compound	case	method	d_min(N-Al) at the N solute [Å]	d_min(N-Rh) at the N solute [Å]	N solute Voronoi volume [Å^3]
N in an interstitial site of the Σ3 (111)[1-10] symmetrical tilt boundary in CsCl-structured RhAl	solute at its minimum-energy site, area per solute 0.61 nm²	r²SCAN	1.85	2.22	9.8